First-principles data

Crystal	System	Theory	Remark	Quadrupolar coupling C_Q(²H) [MHz]	EFG asymmetry parameter η
InGaZnO₄ in a low-density amorphous state at 5.24 g/cm³	H atom (neighbours In at 1.78 Å (which has 4 O), In at 2.14 Å (5 O); nearest O at 2.61 and 2.83 Å) at an O vacancy holding two H (charge 0; as two H on metals; the missing O was bonded to 2 In and 2 Zn; nearest metals In at 1.9 Å, In at 2.2 Å, Zn at 2.3 Å, Zn at 2.3 Å and Ga at 3.4 Å)	LAK on r²SCAN geometries	such values missed their lab check, which had only other elements; a learned potential made the glass	0.055	0.34